Simulation summary

CCSD(T)//ωB97X-D3(BJ) predicts that the gas-phase oxidative addition Ru(CO)3 + H2 → RuH2(CO)3 (remark: the same calculation in ωB97M-V missed its lab check on activation energies; its basis overbinds saddles with such heavy atoms, so the barrier is probably too low) has a transition-state enthalpy at 298 K (relative to the separated reactants, singlet path, step 2 of 2) of -75.0 kJ/mol.